DFT results

| Formula | Case | Functional | Remark | Energy at s = 0.1 Å relative to the initial state [meV per 4-atom cell] | Energy at s = 0.19 Å relative to the initial state [meV per 4-atom cell] | Energy at s = 0.29 Å relative to the initial state [meV per 4-atom cell] | Energy at s = 0.39 Å relative to the initial state [meV per 4-atom cell] | Energy at s = 0.53 Å relative to the initial state [meV per 4-atom cell] |
|---|---|---|---|---|---|---|---|---|
| single-layer SnSe with the SnS-type structure | at -2% strain along the zigzag axis with the other axis held, uniform polarization reversal at fixed lattice, s is the path length over all atoms | r2SCAN+rVV10 | not checked against measurements | 9.8 | 31.8 | 55.8 | 63.8 | 60.8 |